Simulation summary

We ran r²SCAN+rVV10 on Hf2TeBr6 (space group C2/m) and found that its first-stage gravimetric bromine release capacity is 4.1 %.